Simulation summary

## reaction AlH3(N(CH3)3)* → AlH3* + N(CH3)3* on Rh(111) precovered with 1.9 acac per nm², 1.57 nm² cell, acac: acetylacetonate
harmonic transition-state theory on optB88-vdW//rev-vdW-DF2 results
remark: the same calculation in rev-vdW-DF2 missed its lab check on clean surfaces' barriers; the barrier may be too high, as the path starts above the reactants' lowest state; only an estimate, as no saddle converged; may be too fast, as any rise to the separated fragments isn't counted
log10 of the reactive sticking coefficient at 300 °C, neglecting site blocking by the layer: 0.0

## the aqueous cleavage of the Ge-Ge bond of GeH(GeH3)(OH)-GeH3 (a cluster model of germanium) by F⁻ with NH4⁺, 3 further explicit waters, etchant at 1 mol/L, its parts already together, an alternative to the lowest path found, direct path with no adduct
r²SCAN-D4/SMD//B3LYP-D4 results
remark: this method missed its lab check; ωB97M-V's barriers for Ge and SiGe are far above those from measured etch rates
ΔG‡(25 °C, largest rise from reactants or any earlier minimum): 111.4 kJ/mol

## Ta5N6 in P63/mcm, Si migration by the interstitial mechanism
optB86b-vdW on r²SCAN geometries results
remark: not checked against measurements; a lower path may be missing; may be a little too low, as the path may rely on the cell's periodic images
migration barrier within the (001) plane: 3.45 eV
upper bound on the migration barrier for three-dimensional diffusion: 8.76 eV
solution energy at the highest saddle point, relative to bulk Si: 6.05 eV

## clean (10-10) surface of AlN, surface N atom (bonded to 3 Al, and to C of the adsorbate; level with the adsorbate-free surface's top heavy atom) beside reacted W(CO)6 (split into C6O5W (on Al and N) and O (on Al)), adsorption density 1.08 nm⁻²
r²SCAN ΔSCF on r²SCAN+rVV10 geometries results
remark: its lab check passed, but had no case like this; other products may be lower
BE(N 1s) relative to E_vac of the surface prior to adsorption (single-line experimental calibration): 402.64 eV
N 1s chemical shift referenced to the substrate's own N 1s line: 1.53 eV
initial-state component of the N 1s binding energy shift with respect to the substrate line: 1.39 eV
screening component of the substrate-referenced nitrogen 1s binding-energy shift: 0.14 eV

## amorphous Si3N4 with NH2 and NH surface densities of 4.3 and 4.3 nm⁻², respectively, C atom (in C11H20O2; bonded to H and 2 C) of reacted 2,2,6,6-tetramethyl-3,5-heptanedione (enol) (inserted into a surface Si-N bond), adsorption density 0.43 nm⁻²
r²SCAN on r²SCAN+rVV10 geometries results
remark: one small patch, and a learned potential made the glass; the surface is metastable, as it has a lower form; other products may be lower
ground-state partial charge on C from Bader analysis: -0.04 e
C Bader charge (core-hole state, incl. hole charge): -1.23 e
ΔN_Bader of the adsorbate (core-hole state minus ground state, overestimates charge transfer): 0.19

## an intermediate of the gas-phase ligand exchange Rh(acac)(cod) + AlI3 → Rh(cod)I + Al(acac)I2, singlet, with both the old and the new bonds; acac: acetylacetonate, cod: 1,5-cyclooctadiene
r²SCAN-D4//ωB97X-D3(BJ) results
remark: not checked against measurements
ΔH(298 K) relative to separated reactants: -133.2 kJ/mol

## sliding parallel WSi2N4 bilayer, from AbBcBbA BcCaCcB to AbBcBbA CaAbAaC stacking, compressive normal stress of 1 GPa across the layers, letters run bottom to top, capital letters denote anions
rev-vdW-DF2 results
remark: the same calculation in r2SCAN+rVV10 missed its lab check
domain wall (DW) width (shear type, Frenkel-Kontorova estimate): 6.52 nm

## OsAl in Pm-3m, Pt on Al's site
PBEsol on r²SCAN geometries results
remark: not checked against measurements
solution energy of Pt relative to bulk Pt and bulk Al: 1.65 eV

## gas-phase conversion of YCl3 to Y(SiCl3)Cl2 via silylation by SiHCl3 with release of HCl
CCSD(T)//ωB97X-D3(BJ) results
remark: not checked against measurements; a species has a lower isomer; an atom bridges the metal and another atom in the product
ΔH_rxn at 298 K: 148.5 kJ/mol

## gas-phase dissociative ionization e⁻ + Sc(OEt)3 → Sc(OEt)2 + OEt⁺ (rearranged) + 2 e⁻
r²SCAN-D4//ωB97X-D3(BJ) results
remark: not checked against measurements
thermodynamic energy threshold E_thr at 0 K: 11.09 eV

## 4H-SiC, silicon-on-carbon antisite adjacent to a substitutional magnesium impurity at the silicon site, quasi-cubic (k) C and Si sites, total magnetic moment 1 μ_B for q = +1 and 0 μ_B for q = 0, metastable configuration for q = +1
r2SCAN results
remark: one charge is never the lowest (negative U); such values missed their lab check
structural relaxation energy of the q = +1 state from the atomic positions of the q = 0 state: 0.18 eV
Huang–Rhys S of the final charge state +1 after a vertical transition at the geometry of charge state 0: 3.0
ħω_eff, charge state q = +1, along the +1/0 configuration coordinate: 41 meV
structural relaxation energy of the q = 0 state from the atomic positions of the q = +1 state: 0.21 eV
Huang–Rhys S of the final charge state 0 after a vertical transition at the geometry of charge state +1: 3.4
ħω_eff, charge state q = 0, along the +1/0 configuration coordinate: 46 meV

## reaction Ir(acac)(CO)2* → Ir(CH3C(O)CC(CH3)O)(CO)2* + H* on Ir(211) precovered with 1.6 acac per nm², 1.82 nm² cell, acac: acetylacetonate
rev-vdW-DF2 results
remark: this method missed its lab check on clean surfaces' barriers; the layer rearranges into a higher form than its reference, and a lower one may exist; the layer has a lower arrangement that the search missed; the search may have missed a lower arrangement of the layer
activation energy from the adsorbed reactant: 0.43 eV

## amorphous InGaO_x (In/Ga = 1/2), O atom (neighbours Ga at 1.86 Å (which has 4 O), Ga at 1.89 Å (4 O), In at 2.17 Å (6 O)), defect-free quenched configuration #7
r²SCAN ΔSCF results
remark: not checked against measurements; a learned potential made the glass
oxygen 1s core-level binding energy minus its mean value in the film without defects: 0.08 eV

## Si–Si cleavage step in silicon wet etching by aqueous HF/acetic acid (cluster model SiH2(SiH3)-SiH3), 3 extra explicit H2O, [preassociated etchant] = 1 M, associative mechanism
LC-ωPBE-D3(BJ)/SMD//B3LYP-D4 results
remark: this method missed its lab check
ΔG(separated reactants → reactant complex) at 25 °C: 24.8 kJ/mol

## α-cristobalite SiO2(101) with a single-silanol density of 4.9 nm⁻², band of the Si-O stretch of O bonded to Hf and Si (mixed with the Hf-O stretch of O bonded to Hf and Si; one mode per cell) at the reacting site before the step Hf-O-H* + SiH(NMe2)3 → Hf-O-SiH(NMe2)2* + HNMe2 (earlier: HfCl4 binds at O-H and loses Cl as HCl, then H2O replaces the grafted group's Cl with OH, releasing HCl (three times)), cell covering 1.6 square nanometres
rev-vdW-DF2 results
remark: not checked against measurements
I_IR per cell (E ⊥ surface): 360 km/mol

## otherwise H-terminated Si(001)-(2×1), reaction Ga(CH3)2* + H* → GaCH3* + CH4(g) (elimination from an adsorbed fragment; the group's CH3 leaves with the other site's H, and its Ga atom bonds to that site) at the two atoms of one dimer (Si-Ga(CH3)2 and Si-H), calculated in a cell of 2.36 square nanometers
r²SCAN+rVV10 results
new Ga-Si bond length in the product: 2.39 angstrom

## gaseous CF3CH2CH3, name: 1,1,1-trifluoropropane
binary-encounter-Bethe (BEB) theory on G0W0 levels//ωB97X-D3(BJ) results
remark: not checked against measurements
rate coefficient for ionization by electron impact (Maxwell–Boltzmann distribution, k_BT_e = 2 eV): 4.3e-17 m³/s
rate coefficient for ionization by electron impact (Maxwell–Boltzmann distribution, k_BT_e = 3 eV): 6.3e-16 m³/s
rate coefficient for ionization by electron impact (Maxwell–Boltzmann distribution, k_BT_e = 5 eV): 6.6e-15 m³/s
rate coefficient for ionization by electron impact (Maxwell–Boltzmann distribution, k_BT_e = 10 eV): 4.8e-14 m³/s

## monoclinic HfO2(-111) hydroxylated to 2.3 terminal OH/nm² and 2.3 bridging OH/nm², reaction O-H* + AlHMe2 → O-AlMe2* + H2 (first ligand exchange), calculated in a cell of 1.31 square nanometers
r²SCAN+rVV10 results
remark: not checked against measurements
ΔE_ads of the pre-reaction complex (negative when bound): -2.78 eV
E(separated products) − E(separated reactants): -3.18 eV
energy of reaction with all products still adsorbed, relative to the isolated reactants: -3.25 eV
E_des of the gas-phase product: 0.07 eV

## amorphous In-Ga oxide (In:Ga = 1:5), O atom (bonded to 1 In and 2 Ga; 3.16 Å from the defect) at an O vacancy holding one H (charge -1; as H on metal; the missing O was bonded to 1 In and 2 Ga; nearest metals Ga at 1.4 Å, Ga at 1.6 Å, In at 2.4 Å, Ga at 2.9 Å and Ga at 3.4 Å)
r2SCAN results
remark: not checked against measurements; a learned potential made the glass; metals trap two of the electrons, and in HSE06 such forms are almost never as stable as charge +1; without the cell's charged background, about 0.2 eV higher per unit of positive charge; with the core hole its sign may differ
initial-state O 1s core-level binding energy shift relative to the O average in the defect-free film: 0.09 eV
defect-induced initial-state shift in the O 1s binding energy of the same atom: 0.12 eV

## hydroxylated MgO(111) substrate with 13.1 × 10¹⁴ bridging OH groups/cm², surface O atom (bonded to 2 H and 3 Mg; donating 2 H bonds to O; 0.3 Å above the adsorbate-free surface's top heavy atom) beside reacted WF6 (split into F5OW (with O from the slab, with no bond to the surface) and F (on Mg)), adsorption density 1.09 nm⁻²
PBEsol ΔSCF on r²SCAN+rVV10 geometries results
remark: its lab check passed, but had no case like this; other products may be lower
BE(O 1s) relative to E_vac of the surface prior to adsorption (single-line experimental calibration): 536.29 eV
O 1s chemical shift referenced to the substrate's own O 1s line: 3.92 eV

## In-As bond breaking by H2O in the water-solvated In(OH)2(H2O)-AsH2 cluster model of InAs, hydrolytic cleavage in neat water with 4 additional explicit waters
r²SCAN-D4/SMD//B3LYP-D4 results
remark: this method missed its lab check; the change with temperature is unreliable; the metal has fewer neighbors than in many solids, so may react far more easily than its film; the metal may hold too few waters; ωB97M-V's barriers on metals are below measured ones
base-10 logarithm of the per-bond Eyring rate (s⁻¹) in neat water at 80 °C: -0.6
base-10 logarithm of the per-bond Eyring rate (s⁻¹) in neat water at 160 °C: 1.0

## an N vacancy near the interface of pseudomorphic Al0.5Ga0.5N on GaN(0001), 6.1 Å into the Al0.5Ga0.5N from interface 1, the Ga face, (0001), of GaN against Al0.5Ga0.5N, at a site bonded to 2 Al + 2 Ga
HSE06 results
remark: one site in one model; this method missed its lab check
+3/+1 trap level above the GaN valence band edge: 0.55 eV
depth of the (+3/+1) level below the GaN conduction band minimum: 2.66 eV
+3/+1 trap level above the Al0.5Ga0.5N valence band edge: 0.78 eV
depth of the (+3/+1) level below the Al0.5Ga0.5N conduction band minimum: 3.36 eV

## O vacancy near the interface of SiO2 on the polar faces of GaN, 1.1 Å into the amorphous SiO2 from interface 2, the N face, (000-1), of GaN against SiO2, total charge 0, reaction: Si-Si + H2O → Si-OH + H-Si
HISS results
remark: one path at one site in one model; the bonds that change differ from those named; not checked against measurements
forward reaction barrier: 2.28 eV
E_TS − E_FS: 2.01 eV
reaction energy, ΔE: 0.26 eV

## otherwise H-terminated Ge(001)-(2×1), reaction CH2CH(CH3)2* → H* + CH2C(CH3)2(g) (β-hydride elimination; the group's β H atom goes to the Ge atom that bore the alkyl) at the two atoms of one dimer (Ge-CH2CH(CH3)2 and Ge-H), cell cross-section 2.56 nm² parallel to the surface
transition-state theory on HSE06-D3(BJ)//r²SCAN+rVV10 with a CCSD(T) cluster correction results
remark: not checked against measurements
lg(k/s⁻¹) at 300 °C: -14.8
lg(k/s⁻¹) at 400 °C: -10.5
lg(k/s⁻¹) at 500 °C: -7.3

## Ni_i in amorphous HfSiO4, charge state 0, averaged over the lowest-energy site in each cell
r²SCAN+rVV10 on r²SCAN geometries results
remark: not checked against measurements; a learned potential made the glass
insertion energy relative to bulk Ni: 1.74 eV
formation energy with μ_Ni set to the energy of an isolated Ni atom: -3.11 eV

## amorphous InZnO_x (In/Zn = 1/3), In atom (bonded to 6 O; 3.54 Å from the defect) at an O vacancy with one H 3.4 Å away (charge -1; as H on metal; the missing O was bonded to 4 Zn; the metals nearest to the vacant site are In at 1.8 Å, Zn at 1.9 Å, Zn at 1.9 Å, Zn at 2.7 Å and Zn at 3.1 Å)
r2SCAN results
remark: such values missed their lab check, which had only other elements; a learned potential made the glass; it may ionize in a larger cell; metals trap two of the electrons, and in HSE06 such forms are almost never as stable as charge +1
¹¹⁵In quadrupole coupling C_Q (eQV_zz/h): -205 MHz
electric field gradient asymmetry parameter: 0.43

## W72Si18C10 in amorphous form, melt-quench model, fixed atomic positions
LDA + Kubo-Greenwood on PBEsol geometries results
remark: the same calculation in r2SCAN missed its lab check on glasses; a learned potential made the glass
resistivity at 0 K: 153 micro-ohm cm

## amorphous InGaO_x (In/Ga = 3/1), O atom (bonded to 4 In; 2.70 Å from the defect) at interstitial H (charge -1; as a hydroxyl; nearest metals In at 2.6 Å, In at 2.6 Å, In at 2.9 Å, In at 3.2 Å and In at 3.5 Å)
LAK on r²SCAN geometries results
remark: such values missed their lab check; a learned potential made the glass; metals trap two of the electrons, and in HSE06 such forms are almost never as stable as charge +1
¹⁷O quadrupole coupling constant (C_Q): 2.58 MHz

## fcc Cu Σ5(310)[001] symmetric tilt grain boundary with substitutional Ru, 0 K tensile test normal to the grain boundary with no lateral cell relaxation, one Ru atom for every 0.20 nm² of boundary, 40-site bicrystal model measuring 3.6 Å in its narrowest direction with a boundary every 12 Å, original gauge length for strain taken as the clean bicrystal's length
r2SCAN results
distance between the Cu-Ru neighbours that the load stretches most (at 0% strain): 2.88 Å
largest void radius r_void to the nearest atomic center at ε = 0%: 2.0 angstrom

## gaseous W(NH2), name: amidotungsten
binary-encounter-Bethe (BEB) theory on G0W0 levels//ωB97X-D3(BJ) results
remark: not checked against measurements; a ground state's spin is unsure
total electron ionization cross section at 50 eV: 10.7 Å²
total electron ionization cross section at 70 eV: 10.6 Å²
total electron ionization cross section at 100 eV: 9.87 Å²
total electron ionization cross section at 200 eV: 7.49 Å²
total electron ionization cross section at 500 eV: 4.29 Å²
total electron ionization cross section at 1000 eV: 2.57 Å²

## YCoGe2 in #63, (101) single crystal, transport along [10-1], fully diffuse surface scattering (p = 0)
r²SCAN + a Boltzmann size-effect model results
remark: not checked against measurements; its bulk resistivity comes from a calculation that missed its lab check
ρ_film (5 nm, 295 K): 26.2 micro-ohm cm
ρ_film (10 nm, 295 K): 20.8 micro-ohm cm
ρ_film (20 nm, 295 K): 18.1 micro-ohm cm

## second transition state in the aqueous cleavage of the Al-O bond of Al(OH)2(H2O)-OAl(OH)2(H2O) (a cluster model of Al2O3) by oxalic acid, 3 further explicit waters, etchant at 1 mol/L, a path on which the metal first binds the new group; at this point: Al-O forms
B3LYP-D4/C-PCM results
aluminum–oxygen separation along the bond to the leaving group: 1.788 angstrom
imaginary frequency (absolute value): 46 cm⁻¹
d(Al–O) of the forming bond: 3.016 angstrom
entering group–reaction centre–leaving group angle: 61 deg